Formula & Symmetry & System & Method & Remark & Formation energy [eV/atom] & experiment \\
\hline
monoclinic As₃Hg₂I & C2/c, #15 & - & GGA-PBEsol & doubtful: it includes the strain energy of another functional's geometry & -0.11 & - \\
orthorhombic In₂N₃Y & Immm, #71 & - & vdW-DF-C09 & - & -0.80 & - \\
trigonal GeSSe & P3m1, #156 & - & r²SCAN & doubtful: it includes the strain energy of another functional's geometry & -0.18 & - \\
Ta3NbO10 & Amm2 & - & RPBE & doubtful: it includes the strain energy of another functional's geometry & -2.67 & - \\
gamma-indium monoselenide & - & two-dimensional (2D) nanosheet, thickness 1 layer & TPSS & doubtful: it includes the strain energy of another functional's geometry & -0.52 & - \\
rock-salt LiCl & Fm-3m & - & GGA-PBEsol & - & -1.89 & formation enthalpy = -408.1 kJ/mol \\
monoclinic AlAs₃Ga₂In₂Sb₂ & Cm, #8 & - & TPSS & doubtful: it includes the strain energy of another functional's geometry & -0.21 & - \\
orthorhombic BiNiP & Pca2₁, #29 & - & PET-OMat-S (machine-learned potential) & - & -0.09 & - \\